{"compound": "Y2RhAl3", "space_group": "R-3m, No. 166", "method": "r2SCAN", "enthalpy of formation [eV per atom]": -0.76}
{"compound": "Ti4CuGa", "space_group": "Cmmm, No. 65", "method": "r2SCAN", "enthalpy of formation [eV per atom]": -0.24}